DFT results

an O vacancy near the interface of SiO2 on Si3N4 (0.2 Å into the amorphous Si3N4 from interface 1) was studied in r2SCAN meta-GGA (remark: one site in one model; the glass itself may hold the carrier; the carrier is trapped on other atoms nearby; the same calculation in HSE06 missed its lab check), where its Fermi level above the amorphous Si3N4 VBM at which charge states 0 and -1 have equal formation energy equals 2.70 eV.